compound, symmetry, case, method, surface energy [J m-2]
NbSn, Cmcm, "(001) surface, 17.7 Å film", r2SCAN meta-GGA, 1.87